{"formula": "CuCrO₂", "sg": "Cmcm", "xc": "PBEsol+U", "net magnetization [μB per atom]": 0.00}
{"formula": "RuRh₃", "sg": "P6₃/mmc", "xc": "r2SCAN", "mean atomic volume [Å^3/atom]": 13.7}
{"formula": "MoRuSi", "sg": "I4mm", "xc": "r2SCAN", "mean atomic volume [Å^3/atom]": 13.5}
{"formula": "BeZn₂CdS₄", "sg": "P4̄2m", "xc": "PBEsol", "static relative permittivity": 9.0}
{"formula": "La3RuZn2", "sg": "P4/mmm", "xc": "MACE-MPA-0 (machine-learned potential)", "mean atomic volume [Å^3/atom]": 25.2}
{"formula": "GeB", "sg": "Iba2", "xc": "optB88-vdW", "DOS within ~0.2 eV of E_F [states/eV per atom]": 0.129}
{"formula": "VRh", "sg": "Cmmm", "case": "(100) biaxial strain, ε = +4.5%", "xc": "r2SCAN", "remark": "without LO-TO splitting", "highest-frequency Γ mode without LO–TO splitting [cm^-1]": 317}
{"formula": "ordered GaSe₀.₅S₀.₅", "sg": "P1", "xc": "rVV10", "remark": "doubtful: it relaxed to a cell whose proportions differ from the given one's by over 8%", "maximum zone-centre phonon frequency ω_max of the modelled cell [cm^-1]": 316.9, "excess enthalpy over a mechanical mixture of R3̄m GaS and R3̄m GaSe [meV/atom]": 4.010}
{"formula": "TaZrWSi6", "sg": "Fmm2", "xc": "r2SCAN", "heat of formation [eV per atom]": -0.31}
{"formula": "LaYO₃", "sg": "P3̄m1", "case": "external pressure of 5 GPa", "xc": "r2SCAN", "a [Å]": 3.771, "c lattice constant [Å]": 11.72, "density [g/cm3]": 6.343, "mean nearest-neighbour distance [Å]": 2.327, "min. O–1NN distance [Å]": 2.239, "longest O bond length in the first coordination shell [Å]": 3.109}
{"formula": "VMo₃N₄", "sg": "P6̄m2", "case": "+2.4% shear, axes [0001] and [11̄00]", "xc": "r2SCAN", "resistivity ρ at 300 K [μΩ-cm]": 30.0}
{"formula": "GaGe", "sg": "P4/nmm", "case": "on the lattice of SnGe", "xc": "HSE06", "remark": "doubtful", "DOS within ~0.2 eV of E_F [states/eV per atom]": 0.422, "Fermi velocity averaged over the Fermi surface [10⁵ m/s]": 10.81}